Computed values

* diamond-cubic Ge [Fd-3m], S on Ge's site next to Sb on Ge's site, at the measured lattice, charge +1: DFT-r2SCAN mean Bader charge on 3 Ge atoms at 2.7 Å from the defect centre 0.25 e, mean Bader charge on 3 Ge atoms at 3.8 Å from the defect centre -0.02 e, mean Bader charge on 5 Ge atoms at 4.0 Å from the defect centre 0.00 e, mean Bader charge on 3 Ge atoms at 4.4 Å from the defect centre 0.03 e, mean Bader charge on 3 Ge atoms at 5.1 Å from the defect centre 0.01 e
* α-cristobalite SiO<sub>2</sub>(101) surface with 4.9 single silanol groups per nm², Ge atom (in C6H18Cl2GeSbSi2; bonded to 2 Cl and Sb, and to O of the surface) of the adsorbed product of the step O-GeCl3* + Sb(SiMe3)3 → O-GeCl2(Sb(SiMe3)2)* + SiMe3Cl (earlier: GeCl4 binds at O-H and loses Cl as HCl), adsorption density 0.61 nm⁻²: r2SCAN on r2SCAN+rVV10 geometries (remark: the product may have lower forms; less sure, as electrons probably drifted into a level that the hole pulls down) QTAIM charge of Ge in the presence of the core hole, including the hole's charge 1.48 e, Bader electrons gained by the adsorbate upon core-hole creation (overestimates the charge transfer) 0.17
* monoclinic ZrO2 [P21/c], Ga on Zr's site next to Ge on Zr's site, charge -3, atom: Ge with 3 O at 1.94 to 2.02 Å, part of the defect: DFT-r2SCAN ground-state Bader charge of Ge 1.40 e
* divanadium nitride [P-31m, #162], Ge<sub>V</sub> defect: DFT-r2SCAN Bader charge on Ge -0.05 e, Ge site moment, m(Ge) 0 Bohr magnetons, V<sub>rel</sub> 3.4 Å3, minimum Ge-N distance 2.10 Å, minimum Ge-V distance 2.61 Å
* WSi2 [I4/mmm], Ge on W's site: DFT-r2SCAN Bader charge on Ge 0.02 e, Ge site moment, m(Ge) 0 Bohr magnetons, V<sub>rel</sub> 7.7 Å3, minimum Ge-Si distance 2.68 Å, minimum Ge-W distance 3.16 Å
* p(2×2) asymmetric-dimer phase of clean Si<sub>0.5</sub>Ge<sub>0.5</sub>(100), surface Ge atom (bonded to 3 Si, and to B of the adsorbate; 0.4 Å below the adsorbate-free surface's top heavy atom) beside reacted BCl3 (split into BCl2 (on Ge) and Cl (on Si)), adsorption density 0.82 nm⁻²: r2SCAN on r2SCAN+rVV10 geometries (remark: one random arrangement of the alloy; other products may be lower) Bader charge on Ge in the ground state -0.12 e, QTAIM charge of Ge in the presence of the core hole, including the hole's charge -0.81 e
* molybdenum monocarbide [P-6m2, #187], Ge interstitial migration: DFT-r2SCAN Bader charge of Ge in the lowest-energy configuration -0.04 e, μ(Ge) in the lowest-energy state 0 Bohr magnetons, ground-state relaxation volume 16.0 Å3, shortest Ge-C distance in the lowest-energy state 2.01 Å, shortest Ge-Mo distance in the lowest-energy state 2.27 Å
* hafnium mononitride [Fm-3m, #225], Ge<sub>Hf</sub> defect: DFT-r2SCAN Bader charge on Ge 1.08 e, Ge site moment, m(Ge) 0 Bohr magnetons, V<sub>rel</sub> 2.5 Å3, minimum Ge-N distance 2.29 Å